DFT-LDA predicts that a 2D slab of FeSe [P4/nmm, No. 129] (1-layer slab) (remark: doubtful: it includes the strain energy of another functional's geometry) has a ΔH_f of -0.3 eV per atom. DFT (PBE) gives ordered Si0.5Ge0.5O2 [P63mc, No. 186] (remark: doubtful: it includes the strain energy of another functional's geometry) a ΔH_f of -2.0 eV per atom. DFT (r2SCAN) gives K4CdAs2 [R-3m, No. 166] a ΔH_f of -0.6 eV per atom. DFT (PBE) predicts that PtCoSi4 [R-3m, No. 166] (remark: doubtful: it includes the strain energy of another functional's geometry) has a ΔH_f of -0.4 eV per atom. PET-OMat-S+D3(BJ) (machine-learned potential) predicts that InGaAlAs3 [P3m1, No. 156] has a ΔH_f of -0.3 eV per atom. optB88-vdW predicts that a sheet of WMoReS6 [Cm] (1 layer) (remark: doubtful: it includes the strain energy of another functional's geometry) has a ΔH_f of -0.8 eV per atom. DFT (PBE) gives ZrTi2N3 [Immm, No. 71] a ΔH_f of -1.7 eV per atom. DFT (PBE) predicts that GaTaO4 [Cmc21, No. 36] has a ΔH_f of -2.3 eV per atom. DFT (r2SCAN) gives ordered GeSe0.5Te0.5 [Cm, No. 8] (remark: doubtful: it includes the strain energy of another functional's geometry) a ΔH_f of -0.1 eV per atom. PW91 predicts that PbS [P63mc, No. 186] (remark: doubtful: it includes the strain energy of another functional's geometry) has a ΔH_f of -0.5 eV per atom. Experimentally, PbS (Fm-3m) has a formation enthalpy of -100.4 kJ/mol (298 K). revTPSS predicts that a 2D slab of ordered In0.75Ga0.25Se0.75Te0.125S0.125 (remark: doubtful: it includes the strain energy of another functional's geometry) has a ΔH_f of -0.5 eV per atom. DFT (PBEsol) gives a 2D slab of W2MoS6 [Cm, No. 8] (1-layer slab) (remark: doubtful: it includes the strain energy of another functional's geometry) a ΔH_f of -1.0 eV per atom. revTPSS gives VWTa2Ge2Si6 [I4mm, No. 107] (remark: doubtful: it includes the strain energy of another functional's geometry) a ΔH_f of -0.5 eV per atom. DFT (PBEsol) predicts that ordered In0.2Ga0.8P [R3m, No. 160] has a ΔH_f of -0.3 eV per atom. MACE-MPA-0 (machine-learned potential) gives RhNiAl2 [P4/mmm, No. 123] a ΔH_f of -0.9 eV per atom. SevenNet-0 (machine-learned potential) predicts that a 2D slab of TaMoSe4 [C2/m, No. 12] (1-layer slab) (remark: doubtful: it includes the strain energy of another functional's geometry) has a ΔH_f of -0.8 eV per atom.